Computed values

[RPBE] Co3O4 in #65, compare: structure: Eg (RPBE) = 0.25 eV
[RPBE] CaTa2O6 in Pmc21, compare: structure: Eg (RPBE) = 3.01 eV [measured: CaTa2O6 (phase not stated): band gap = 4.0 eV]
[RPBE] Ca(ClO4)2 in #70, compare: mixture: Eg (RPBE) = 4.63 eV
[RPBE] Ti2GaC MAX phase, compare: mixture: Eg (RPBE) = 0.00 eV
[RPBE] Li2O in #225, compare: elements: Eg (RPBE) = 5.01 eV [measured: band gap = 8.0 eV (single crystal)]
[RPBE] CuZr3S6 in #148, compare: mixture: Eg (RPBE) = 0.00 eV
[RPBE] YFe2B2 in #139, compare: mixture: Eg (RPBE) = 0.00 eV